{"compound": "cubic Na2TaNbO6", "space_group": "Fm-3m", "method": "revPBE", "remark": "doubtful: it includes the strain energy of another functional's geometry", "heat of formation [eV atom⁻¹]": -2.43}
{"compound": "rhombohedral PbSnSe2", "space_group": "R-3m", "method": "PET-OMat-S (machine-learned potential)", "heat of formation [eV atom⁻¹]": -0.50}
{"compound": "trigonal InB5N6", "space_group": "P3m1", "method": "r²SCAN+D3(BJ)", "heat of formation [eV atom⁻¹]": -0.64}
{"compound": "orthorhombic AgH2AlCO5", "space_group": "Imma", "method": "PBEsol+D3(BJ)", "remark": "doubtful: it includes the strain energy of another functional's geometry", "heat of formation [eV atom⁻¹]": -1.55}
{"compound": "rhombohedral TaCoAl4", "space_group": "R-3m", "method": "PET-OMat-S (machine-learned potential)", "heat of formation [eV atom⁻¹]": 0.03}
{"compound": "trigonal Cd2SnS3", "space_group": "P-3m1", "method": "PET-OMat-S (machine-learned potential)", "heat of formation [eV atom⁻¹]": -0.47}
{"compound": "GeSi3O8", "space_group": "P3m1", "method": "PBEsol", "heat of formation [eV atom⁻¹]": -2.54}
{"compound": "cubic HfO2", "space_group": "Fm-3m", "method": "WC", "remark": "doubtful: it includes the strain energy of another functional's geometry", "heat of formation [eV atom⁻¹]": -3.58, "observed": "HfO2 (monoclinic, P21/c): formation enthalpy = -1144.7 kJ/mol (298 K)"}
{"compound": "orthorhombic Ag5In3Sb4", "space_group": "Pmm2", "method": "MACE-MPA-0 (machine-learned potential)", "heat of formation [eV atom⁻¹]": 0.06}
{"compound": "orthorhombic TiVB", "space_group": "Pnma", "method": "PBE", "heat of formation [eV atom⁻¹]": -0.30}
{"compound": "monoclinic SnGeBi4Se8", "space_group": "C2/m", "method": "rev-vdW-DF2", "heat of formation [eV atom⁻¹]": -0.38}
{"compound": "monoclinic Ge7C", "space_group": "Cm", "method": "PBEsol", "heat of formation [eV atom⁻¹]": 0.27}